- K4P2S6·4H2O (P21/c, no. 14): DFT-r2SCAN maximum phonon frequency 3610 cm⁻¹, frequency of the highest longitudinal optical (LO) mode at the Γ point 3610 cm⁻¹, arithmetic mean of the phonon frequencies 711 cm⁻¹, Debye temperature from the mean lattice vibrational frequency 1365 K, largest phonon band gap 1707 cm⁻¹, ZPE 132.3 meV per atom
- Cs3AuGe4 (Pmmn), electrons: HSE06+SOC Seebeck coefficient (1e+18 cm⁻³ doping, 300 K) -502 uV/K, Seebeck coefficient (1e+19 cm⁻³ doping, 300 K) -306 uV/K, Seebeck coefficient (1e+20 cm⁻³ doping, 300 K) -129 uV/K, Seebeck coefficient (1e+21 cm⁻³ doping, 300 K) -28 uV/K